First-principles data

rev-vdW-DF2 run on reaction 22/5 Ti5Si3(s) + Si2Cl6(g) → 19/5 Ti5Si4(s) + 3 TiCl2(s) (remark: not checked against measurements) finished: electronic reaction energy = -6.11 eV, reaction free energy with each gas at 1 bar (200 °C) = -4.59 eV, reaction free energy with each gas at 1 bar (300 °C) = -4.29 eV, reaction free energy with each gas at 1 bar (400 °C) = -3.99 eV
RPBE//rev-vdW-DF2 run on the reaction Ni2Al3(s) + NiCp2(g) → 3 NiAl(s) + 15/2 C(s) + 5/2 CH4(g) (remark: this method missed its lab check, putting depositions too far uphill) finished: electronic reaction energy = -5.18 eV, reaction free energy with each gas at 1 bar (200 °C) = -5.90 eV, reaction free energy with each gas at 1 bar (300 °C) = -6.04 eV, reaction free energy with each gas at 1 bar (400 °C) = -6.17 eV
rev-vdW-DF2 run on the reaction Ti(N(CH3)2)2Cl2(g) + NH3(g) → TiN(s) + 3/2 HN(CH3)2(g) + 1/2 CH3NCH2(g) + 2 HCl(g) (remark: this method missed its lab check, putting depositions too far uphill) finished: electronic reaction energy = 1.38 eV, reaction free energy with each gas at 1 bar (200 °C) = -0.03 eV, reaction free energy with each gas at 1 bar (300 °C) = -0.27 eV, reaction free energy with each gas at 1 bar (400 °C) = -0.50 eV
r2SCAN+rVV10//rev-vdW-DF2 run on the reaction Ru(hfac)2(CO)2(g) + 6 HCOOH(g) → Ru(s) + 18 CO(g) + H2(g) + 12 HF(g), hfac: hexafluoroacetylacetonate (remark: this method missed its lab check, putting depositions too far uphill) finished: electronic reaction energy = 16.73 eV, reaction free energy with each gas at 1 bar (200 °C) = -2.83 eV, reaction free energy with each gas at 1 bar (300 °C) = -6.49 eV, reaction free energy with each gas at 1 bar (400 °C) = -10.15 eV
rev-vdW-DF2 run on reaction Cu(hfac)2(g) + H2(g) → Cu(s) + 2 Hhfac(g), Hhfac: hexafluoroacetylacetone (enol), hfac: hexafluoroacetylacetonate (remark: this method missed its lab check, putting depositions too far uphill) finished: electronic reaction energy = -1.05 eV, reaction free energy with each gas at 1 bar (200 °C) = -1.18 eV, reaction free energy with each gas at 1 bar (300 °C) = -1.24 eV, reaction free energy with each gas at 1 bar (400 °C) = -1.29 eV
r2SCAN+rVV10//rev-vdW-DF2 run on the reaction 1/2 [CoCl2]2(g) + 5/6 Si3H8(g) → CoSi2(s) + 1/2 SiCl4(g) + 10/3 H2(g) (remark: this method missed its lab check, putting depositions too far uphill) finished: electronic reaction energy = -3.64 eV, reaction free energy with each gas at 1 bar (200 °C) = -4.61 eV, reaction free energy with each gas at 1 bar (300 °C) = -4.79 eV, reaction free energy with each gas at 1 bar (400 °C) = -4.97 eV
optB88-vdW//rev-vdW-DF2 run on the reaction CoCp2(g) + 10 HCOOH(g) → Co(s) + 20 CO(g) + 15 H2(g) (remark: this method missed its lab check, putting depositions too far uphill) finished: electronic reaction energy = 21.23 eV, reaction free energy with each gas at 1 bar (200 °C) = 1.39 eV, reaction free energy with each gas at 1 bar (300 °C) = -1.93 eV, reaction free energy with each gas at 1 bar (400 °C) = -5.27 eV
optB88-vdW//rev-vdW-DF2 run on the reaction MoOCl4(g) + 7 SiHCl3(g) → MoSi2(s) + 4 SiCl4(g) + SiCl3OH(g) + 6 HCl(g) (remark: this method missed its lab check, putting depositions too far uphill) finished: electronic reaction energy = 0.82 eV, reaction free energy with each gas at 1 bar (200 °C) = -0.63 eV, reaction free energy with each gas at 1 bar (300 °C) = -0.92 eV, reaction free energy with each gas at 1 bar (400 °C) = -1.22 eV
rev-vdW-DF2 run on reaction Sc(N(CH3)2)3(g) + 1/3 Si3H8(g) → ScSi(s) + 3 CH3NCH2(g) + 17/6 H2(g) (remark: this method missed its lab check, putting depositions too far uphill) finished: electronic reaction energy = 2.55 eV, reaction free energy with each gas at 1 bar (200 °C) = -0.71 eV, reaction free energy with each gas at 1 bar (300 °C) = -1.29 eV, reaction free energy with each gas at 1 bar (400 °C) = -1.86 eV
r2SCAN+rVV10//rev-vdW-DF2 run on the reaction Rh(acac)(cod)(g) + 22 HCOOH(g) → Rh(s) + 35 CO(g) + 41/2 H2(g) + 11 H2O(g), acac: acetylacetonate, cod: 1,5-cyclooctadiene (remark: this method missed its lab check, putting depositions too far uphill) finished: electronic reaction energy = 42.74 eV, reaction free energy with each gas at 1 bar (200 °C) = 6.89 eV, reaction free energy with each gas at 1 bar (300 °C) = 0.71 eV, reaction free energy with each gas at 1 bar (400 °C) = -5.48 eV
optB88-vdW//rev-vdW-DF2 run on reaction 13/3 Ni2Al3(s) + Ni(dmap)2(g) → 2/3 Al2O3(s) + 29/3 NiAl(s) + 2 AlN(s) + 4 C(s) + 6 CH4(g), dmap: 1-dimethylamino-2-propoxide (remark: this method missed its lab check, putting depositions too far uphill) finished: electronic reaction energy = -15.83 eV, reaction free energy with each gas at 1 bar (200 °C) = -19.67 eV, reaction free energy with each gas at 1 bar (300 °C) = -20.35 eV, reaction free energy with each gas at 1 bar (400 °C) = -21.01 eV
optB88-vdW//rev-vdW-DF2 run on reaction 7 [Al(CH3)2Cl]2(g) + ZrF4(g) → ZrAl3(s) + 7 Al(CH3)Cl2(g) + 4 AlF(g) + 21 CH3(g) (remark: this method missed its lab check, putting depositions too far uphill) finished: electronic reaction energy = 52.60 eV, reaction free energy with each gas at 1 bar (200 °C) = 33.16 eV, reaction free energy with each gas at 1 bar (300 °C) = 29.63 eV, reaction free energy with each gas at 1 bar (400 °C) = 26.14 eV
RPBE//rev-vdW-DF2 run on reaction Ni(iPr-dad)2(g) + 25 O3(g) → Ni(s) + 12 CO2(g) + 4 HCN(g) + 13 H2(g) + 25 O2(g) + H2O(g), iPr-dad: 1,4-diisopropyl-1,4-diazabutadiene (remark: this method missed its lab check, putting depositions too far uphill) finished: electronic reaction energy = -78.49 eV, reaction free energy with each gas at 1 bar (200 °C) = -100.23 eV, reaction free energy with each gas at 1 bar (300 °C) = -104.25 eV, reaction free energy with each gas at 1 bar (400 °C) = -108.25 eV
RPBE//rev-vdW-DF2 run on the reaction Ti(N(CH3)2)3Cp(g) + Si2H6(g) → TiSi2(s) + CpH(g) + 3 CH3NCH2(g) + 4 H2(g) (remark: this method missed its lab check, putting depositions too far uphill) finished: electronic reaction energy = 2.95 eV, reaction free energy with each gas at 1 bar (200 °C) = -1.46 eV, reaction free energy with each gas at 1 bar (300 °C) = -2.25 eV, reaction free energy with each gas at 1 bar (400 °C) = -3.04 eV
r2SCAN+rVV10//rev-vdW-DF2 run on reaction Pt(CH3)2(CO)2(g) + 5/2 O2(g) → Pt(s) + 2 CO2(g) + 2 CO(g) + 2 H2(g) + H2O(g) (remark: this method missed its lab check, putting depositions too far uphill) finished: electronic reaction energy = -8.63 eV, reaction free energy with each gas at 1 bar (200 °C) = -10.89 eV, reaction free energy with each gas at 1 bar (300 °C) = -11.29 eV, reaction free energy with each gas at 1 bar (400 °C) = -11.69 eV
rev-vdW-DF2 run on the reaction Ta(CH3O)5(g) + 9/2 Al(CH3)3(g) → Al3Ta(s) + 3/2 Al(CH3O)(CH3)2(g) + 7/2 CO(g) + 21/2 CH4(g) (remark: this method missed its lab check, putting depositions too far uphill) finished: electronic reaction energy = -0.20 eV, reaction free energy with each gas at 1 bar (200 °C) = -5.78 eV, reaction free energy with each gas at 1 bar (300 °C) = -6.86 eV, reaction free energy with each gas at 1 bar (400 °C) = -7.91 eV
r2SCAN+rVV10//rev-vdW-DF2 run on reaction Ti(N(CH3)2)4(g) + SiH3N(CH3)2(g) → TiSi(s) + HN(CH3)2(g) + 4 CH3NCH2(g) + 3 H2(g) (remark: this method missed its lab check, putting depositions too far uphill) finished: electronic reaction energy = 5.71 eV, reaction free energy with each gas at 1 bar (200 °C) = 1.20 eV, reaction free energy with each gas at 1 bar (300 °C) = 0.40 eV, reaction free energy with each gas at 1 bar (400 °C) = -0.41 eV
optB88-vdW//rev-vdW-DF2 run on reaction NiCp(NO)(g) + 5/2 [AlH(CH3)2]2(g) → NiAl(s) + AlCp(g) + 3 Al(CH3)3(g) + HCHO(g) + 3 H2(g) + 1/2 N2(g) (remark: this method missed its lab check, putting depositions too far uphill) finished: electronic reaction energy = 0.52 eV, reaction free energy with each gas at 1 bar (200 °C) = -3.13 eV, reaction free energy with each gas at 1 bar (300 °C) = -3.81 eV, reaction free energy with each gas at 1 bar (400 °C) = -4.49 eV
rev-vdW-DF2 run on reaction MoCl4(g) + 1/2 H2(g) + NH3(g) → MoN(s) + 4 HCl(g) (remark: this method missed its lab check, putting depositions too far uphill) finished: electronic reaction energy = 0.17 eV, reaction free energy with each gas at 1 bar (200 °C) = -0.83 eV, reaction free energy with each gas at 1 bar (300 °C) = -0.98 eV, reaction free energy with each gas at 1 bar (400 °C) = -1.13 eV
optB88-vdW//rev-vdW-DF2 run on reaction Ti(N(CH3)2)3Cp(g) → TiN(s) + 21/4 C(s) + N2(g) + 23/4 CH4(g) (remark: this method missed its lab check, putting depositions too far uphill) finished: electronic reaction energy = -5.53 eV, reaction free energy with each gas at 1 bar (200 °C) = -9.50 eV, reaction free energy with each gas at 1 bar (300 °C) = -10.23 eV, reaction free energy with each gas at 1 bar (400 °C) = -10.93 eV
optB88-vdW//rev-vdW-DF2 run on reaction Ti(CH3)Cl3(g) + 7/2 [AlH(CH3)2]2(g) → TiAl(s) + 3 Al(CH3)3(g) + 3 Al(CH3)2Cl(g) + 7/2 H2(g) (remark: this method missed its lab check, putting depositions too far uphill) finished: electronic reaction energy = 1.81 eV, reaction free energy with each gas at 1 bar (200 °C) = -1.88 eV, reaction free energy with each gas at 1 bar (300 °C) = -2.60 eV, reaction free energy with each gas at 1 bar (400 °C) = -3.31 eV
rev-vdW-DF2 run on overall reaction HfCl4(g) + 4 SiH2Cl2(g) = HfSi2(s) + 2 SiCl2(g) + 8 HCl(g) (remark: this method missed its lab check, putting depositions too far uphill) finished: electronic reaction energy = 9.39 eV, reaction free energy with each gas at 1 bar (200 °C) = 6.11 eV, reaction free energy with each gas at 1 bar (300 °C) = 5.47 eV, reaction free energy with each gas at 1 bar (400 °C) = 4.83 eV
optB88-vdW//rev-vdW-DF2 run on reaction Ni(iPr-dad)2(g) + 1/2 Si2Cl6(g) + 3/2 H2(g) → NiSi(s) + 2 CH3C(CH2)NH2(g) + 2 CH2CNH(g) + 3 C2H4(g) + 3 HCl(g), iPr-dad: 1,4-diisopropyl-1,4-diazabutadiene (remark: this method missed its lab check, putting depositions too far uphill) finished: electronic reaction energy = 7.86 eV, reaction free energy with each gas at 1 bar (200 °C) = 1.38 eV, reaction free energy with each gas at 1 bar (300 °C) = 0.15 eV, reaction free energy with each gas at 1 bar (400 °C) = -1.07 eV
optB88-vdW//rev-vdW-DF2 run on reaction Pt(acac)2(g) → Pt(s) + 9/2 C(s) + 2 CO2(g) + 7/2 CH4(g), acac: acetylacetonate (remark: this method missed its lab check, putting depositions too far uphill) finished: electronic reaction energy = -3.83 eV, reaction free energy with each gas at 1 bar (200 °C) = -6.92 eV, reaction free energy with each gas at 1 bar (300 °C) = -7.50 eV, reaction free energy with each gas at 1 bar (400 °C) = -8.06 eV